Within r²SCAN+U shifted to the HSE06 gap, CrV$_2$O$_6$ (P$\bar{1}$, #2) is found to have a RI at 589 nm (vibration direction 53° from b) of 2.29, a n at 589 nm along the indicatrix axis 36° from the crystallographic c axis of 2.36 and a RI at 589 nm (vibration direction 34° from a) of 2.49. Within r²SCAN+rVV10 shifted to the HSE06 gap, RbTlRuBr$_6$ (P312, #149) is found to have a refractive index n (λ = 589 nm) of 0.86. Within r²SCAN shifted to the HSE06 gap, Na2Ca2F7 (P-4m2) is found to have a refractive index n (λ = 589 nm) of 3.02. tetragonal CsAuI$_3$ perovskite (I4/mmm, #139) was studied in r²SCAN+rVV10 shifted to the HSE06 gap, where its refractive index n (λ = 589 nm) equals 1.56. Ra2CeReO6 (Fm-3m) was studied in r²SCAN+U shifted to the HSE06 gap, where its refractive index n (λ = 589 nm) equals 2.64. TiSnCl$_6$ (C2/m, #12) was studied in r²SCAN+rVV10 shifted to the HSE06 gap, where its refractive index n (λ = 589 nm) equals 2.70. CsAgRuCl6 (C2) was studied in r²SCAN+rVV10 shifted to the HSE06 gap, where its refractive index n (λ = 589 nm) equals 1.19. Within r²SCAN+U shifted to the HSE06 gap, K$_6$FeF$_{12}$ (R$\bar{3}$, #148) is found to have an ordinary index n$_o$ at 589 nm (E ⊥ c) of 1.45 and a refractive index n in the crystallographic c direction at λ = 589 nm of 1.49. PbCo(PO$_4$)$_2$ (C2/m, #12) was studied in r²SCAN+U shifted to the HSE06 gap, where its refractive index for 589 nm light polarised parallel to the b-axis equals 2.00, its RI at 589 nm (vibration direction 37° from a) equals 2.07 and its n at 589 nm along the indicatrix axis 38° from the crystallographic c axis equals 2.28. K$_2$Tl$_2$S$_3$ (C2/m, #12) was studied in r²SCAN+rVV10 shifted to the HSE06 gap, where its refractive index n (λ = 589 nm) equals 2.28. FrAt2 (C2/m) was studied in r²SCAN+rVV10 shifted to the HSE06 gap, where its refractive index n (λ = 589 nm) equals 1.68. Within r²SCAN+rVV10 shifted to the HSE06 gap, thallium hexachloroosmate (Tl$_2$OsCl$_6$) (C2/m, #12) is found to have a refractive index for 589 nm light polarised parallel to the b-axis of 2.27 and a RI at 589 nm (vibration direction 4° from a) of 2.43. K$_2$CuAuCl$_6$ (I4/mmm, #139) was studied in r²SCAN+rVV10 shifted to the HSE06 gap, where its refractive index n (λ = 589 nm) equals 1.28. Within r²SCAN+U shifted to the HSE06 gap, zircon-type neodymium chromate(V) is found to have an ordinary index n$_o$ at 589 nm (E ⊥ c) of 2.06 and a refractive index n in the crystallographic c direction at λ = 589 nm of 2.18. Ba$_3$O$_2$(AsO$_4$) (Cmc2$_1$, #36) was studied in r²SCAN shifted to the HSE06 gap, where its refractive index n (λ = 589 nm) equals 1.46. K$_2$RhS$_2$ (Immm, #71) was studied in r²SCAN shifted to the HSE06 gap, where its refractive index n (λ = 589 nm) equals 1.59. Within r²SCAN+rVV10 shifted to the HSE06 gap, Cs4Ce3YS8 (R-3m) is found to have an ordinary index n$_o$ at 589 nm (E ⊥ c) of 2.09 and a refractive index n in the crystallographic c direction at λ = 589 nm of 2.02. Within r²SCAN+U shifted to the HSE06 gap, CaY$_3$Ti$_4$O$_{12}$ (P1, #1) is found to have a n at 589 nm along the indicatrix axis 12° from the crystallographic c axis of 1.50, a RI at 589 nm (vibration direction 41° from a) of 1.97 and a RI at 589 nm (vibration direction 42° from b) of 2.52. Ca$_3$SnTe$_4$ (P4/mmm, #123) was studied in r²SCAN+rVV10 shifted to the HSE06 gap, where its refractive index n (λ = 589 nm) equals 2.37. Within r²SCAN shifted to the HSE06 gap, LiCu$_2$F$_4$ (P2$_1$/m, #11) is found to have a refractive index n (λ = 589 nm) of 1.00. Within r²SCAN+rVV10 shifted to the HSE06 gap, KCuOsCl6 (C2) is found to have a refractive index n (λ = 589 nm) of 1.15. C$_{24}$H$_{14}$F$_{12}$N$_4$O$_8$Rh$_2$ (P$\bar{1}$, #2) was studied in r²SCAN+rVV10 shifted to the HSE06 gap, where its refractive index n (λ = 589 nm) equals 1.15. Li$_3$Co$_2$Fe$_2$O$_8$ (P$\bar{1}$, #2) was studied in r²SCAN+U shifted to the HSE06 gap, where its n at 589 nm along the indicatrix axis 45° from the crystallographic c axis equals 2.35, its RI at 589 nm (vibration direction 13° from b) equals 2.38 and its RI at 589 nm (vibration direction 44° from a) equals 2.55. Rb$_3$LiCu$_2$F$_9$ (P$\bar{3}$m1, #164) was studied in r²SCAN shifted to the HSE06 gap, where its refractive index n (λ = 589 nm) equals 1.43. lithium iron(II) chloride (Li$_2$FeCl$_4$) (Cmmm, #65) was studied in r²SCAN+U shifted to the HSE06 gap, where its index of refraction for a-polarized light (589 nm) equals 1.78, its refractive index for 589 nm light polarised parallel to the b-axis equals 1.81 and its refractive index n in the crystallographic c direction at λ = 589 nm equals 1.81. Tl2VIBr5 (Imm2) was studied in r²SCAN+U+rVV10 shifted to the HSE06 gap, where its index of refraction for a-polarized light (589 nm) equals 3.31, its refractive index for 589 nm light polarised parallel to the b-axis equals 2.81 and its refractive index n in the crystallographic c direction at λ = 589 nm equals 2.49. FeON (I4/mmm, #139) was studied in r²SCAN shifted to the HSE06 gap, where its refractive index n (λ = 589 nm) equals 4.28. Within r²SCAN+U shifted to the HSE06 gap, Ba3TiMo2O9 (C2) is found to have a refractive index n (λ = 589 nm) of 1.84. Within r²SCAN shifted to the HSE06 gap, TcOF$_3$ (P2$_1$2$_1$2$_1$, #19) is found to have a refractive index n (λ = 589 nm) of 2.31. Within r²SCAN shifted to the HSE06 gap, Sr$_3$CdRhO$_6$ (R$\bar{3}$c, #167) is found to have a refractive index n (λ = 589 nm) of 0.93. Within r²SCAN shifted to the HSE06 gap, Y$_2$BiNpO$_8$ (Cmmm, #65) is found to have a refractive index n (λ = 589 nm) of 1.63. C$_{30}$H$_{12}$F$_6$N$_2$O$_2$S$_4$ (P$\bar{1}$, #2) was studied in r²SCAN+rVV10 shifted to the HSE06 gap, where its refractive index n (λ = 589 nm) equals 3.48.